| Crystal | Space group | Theory | Result |
|---|---|---|---|
| Al4N3Sb | P-4m2 | r²SCAN | density ρ 3.954 g/cm^3; mean nearest-neighbour (NN) spacing 2.041 Å; unit cell dimension a 3.106 Å; c 11.83 Å; ⟨d_NN⟩ (N site, 4-fold coordination) 1.894 Å |
| YZr3N4 | P63/mmc | r²SCAN | density ρ 6.902 g/cm^3; mean nearest-neighbour (NN) spacing 2.301 Å; unit cell dimension a 3.277 Å; c 21.65 Å; ⟨d_NN⟩ (Zr site, 6-fold coordination) 2.293 Å |